First-principles data

Crystal	System	Method	Remark	Adsorption energy for molecular (undissociated) adsorption, negative if favorable [eV]
a-SiO₂ (4.1 OH/nm²)	1-hexene adsorbed, 1.45 nm² surface unit cell	rev-vdW-DF2//r2SCAN+rVV10	not checked against measurements; one patch of a glass that a learned potential made; the slab has a lower form	-0.67
a-Si₃N₄ surface bearing 4.3 NH₂ groups and 4.3 NH groups per nm²	(ethylcyclopentadienyl)(pyrrolyl)ruthenium adsorbed on a full inhibitor layer of acetic acid (bound by AcOH + NH2* → C2H3O2* + NH3; 4.3 per nm²), 1.16 nm² surface unit cell	optB88-vdW//r2SCAN+rVV10	not checked against measurements; one patch of a glass that a learned potential made; the slab has a lower form	-1.05
bare platinum(111)	tetrakis(dimethylamido)hafnium adsorbed on a full inhibitor layer of acetylacetone (enol) (bound by Hacac → C5H7O2* + ½ H2; 2.4 per nm²), less one molecule per cell,, 1.67 nm² surface unit cell	r2SCAN+rVV10	not checked against measurements	-1.34
a-Al₂O₃ (7.2 OH/nm²)	WCl5 adsorbed on a full inhibitor layer of aniline (bound by aniline + OH* → C6H6N* + H2O; 4.5 per nm²), less one molecule per cell,, 1.11 nm² surface unit cell	rev-vdW-DF2//r2SCAN+rVV10	not checked against measurements; one patch of a glass that a learned potential made; the slab has a lower form	-0.56
bare ruthenium(0001)	tetrakis(tert-butoxo)hafnium adsorbed on a full inhibitor layer of butanal (bound by butanal → C4H7O* + ½ H2; 3.8 per nm²), 1.57 nm² surface unit cell	rev-vdW-DF2//r2SCAN+rVV10	not checked against measurements	-0.91
hydroxylated monoclinic ZrO2(-111), with 4.5 bridging OH per nm²	tricarbonyl(1,3-cyclohexadiene)ruthenium adsorbed, 1.33 nm² cell	r2SCAN+rVV10	not checked against measurements	-0.89
amorphous HfO2 with 6.7 OH per nm²	methoxo(methyl)bis(methylcyclopentadienyl)hafnium adsorbed on a full inhibitor layer of butanethiol (bound by BuSH + OH* → C4H9S* + H2O; 3.3 per nm²), 1.19 nm² cell	rev-vdW-DF2//r2SCAN+rVV10	not checked against measurements; one patch of a glass that a learned potential made	-0.92
amorphous TiO2 with 4.1 OH per nm²	MoCl5 adsorbed on a full inhibitor layer of aniline (bound by aniline + OH* → C6H6N* + H2O; 2.7 per nm²), less one molecule per cell,, 1.46 nm² cell	optB88-vdW//r2SCAN+rVV10	not checked against measurements; one patch of a glass that a learned potential made	-1.83
bare tungsten(110)	MoOF4 adsorbed on a full inhibitor layer of (dimethylamino)trimethylsilane (bound by SiMe3(NMe2) → SiC5H14N* + ½ H2; 2.0 per nm²), 1.48 nm² surface unit cell	rev-vdW-DF2//r2SCAN+rVV10	not checked against measurements	-1.43
bare molybdenum(110)	Mo(CO)6 adsorbed on a full inhibitor layer of 1-octanethiol (bound by OctSH → C8H17S* + ½ H2; 5.9 per nm²), 1.54 nm² surface unit cell	optB88-vdW//r2SCAN+rVV10	not checked against measurements	-0.49
a-Ta₂O₅ (4.7 OH/nm²)	(1-ethyl-1,4-cyclohexadiene)(ethylbenzene)ruthenium adsorbed, 1.27 nm² surface unit cell	rev-vdW-DF2//r2SCAN+rVV10	not checked against measurements; one patch of a glass that a learned potential made; the slab has a lower form	-1.26
bare TiN(100) surface	MoCl5 adsorbed on a full inhibitor layer of ethanol (bound by EtOH → C2H5O* + ½ H2; 6.7 per nm²), 1.78 nm² surface unit cell	rev-vdW-DF2//r2SCAN+rVV10	not checked against measurements; the adsorbed precursor is ionized, so this holds only at about one per cell	-1.23
non-crystalline RuO₂ skin on Ru(0001) carrying 3.8 OH groups per nm² (native oxide of ruthenium, modelled)	bis(ethylcyclopentadienyl)ruthenium adsorbed on a full inhibitor layer of (dimethylamino)trimethylsilane (bound by SiMe3(NMe2) + H* → SiC3H9* + C2H7N; 2.5 per nm²), 1.57 nm² surface unit cell	r2SCAN+rVV10	not checked against measurements; one patch of a glass that a learned potential made	-0.71
bare copper(111)	bis(ethylcyclopentadienyl)ruthenium adsorbed on a full inhibitor layer of butylamine (bound by BuNH2 → C4H10N* + ½ H2; 6.1 per nm²), less one molecule per cell,, 1.48 nm² surface unit cell	r2SCAN+rVV10	not checked against measurements	-0.73
AlN(0001) with a mixed 3:1 NH₂:NH₃ termination, one group on every top Al atom	butylphosphonic acid adsorbed, 1.00 nm² surface unit cell	HSE06-D3(BJ)//r2SCAN+rVV10	not checked against measurements; the polar slab has an unscreened field	-1.07
bare NiAl(110) surface	tetrakis(dimethylamido)hafnium adsorbed on a full inhibitor layer of aniline (bound by aniline → C6H6N* + ½ H2; 4.3 per nm²), 0.92 nm² surface unit cell	r2SCAN+rVV10	not checked against measurements	-0.77
clean TiSi₂(001) with the C54 structure	MoO2Cl2 adsorbed, 1.57 nm² surface unit cell	rev-vdW-DF2//r2SCAN+rVV10	not checked against measurements; the slab has a lower form	-5.18